{"formula": "Hf substituting for Zr in amorphous Ru50Zr50", "case": "average over sites", "xc": "r²SCAN", "remark": "not checked against measurements; a learned potential made the glass; only 1 site gave a value; sites were chosen for an easy hop of the host's atom", "solute–vacancy binding energy for an adjacent Zr vacancy (positive = attraction) [eV]": -0.05, "vacancy-mediated migration barrier into an adjacent Zr vacancy [eV]": 0.40}